rhombohedral LiSr3TaO6 (space group R-3c, #167), element: O
functional: r²SCAN, with a core hole
mean O 1s binding energy with a core hole: 527.66 eV
range of the O 1s binding energies over the sites: 0.00 eV